Computed values

[WC] WC-type niobium nitride (P-6m2), (11-20) facet, film 8.9 angstroms in thickness: WF = 4.2 eV [lab value: NbN (phase not stated): work function = 3.92 eV]